Q: What does r2SCAN+rVV10 give for one Xe atom in hydrogenated amorphous silicon carbonitride (a-SiCN:H, 39 at.% H, Si36N22C28H54 cell) (static structure, most stable location in one simulation box, center-to-nearest-atom distance in undisturbed glass: 2.11 Å, shortest contact: Xe···H 2.76 Å) (remark: the glass is a bond-switching model)?
A: The highest harmonic eigenfrequency of the guest with the glass immobilised is 100 cm^-1, the 2nd largest harmonic wavenumber of the guest species with the host immobilized is 60 cm^-1 and the 3rd highest harmonic frequency of the guest (host atoms fixed) is 40 cm^-1.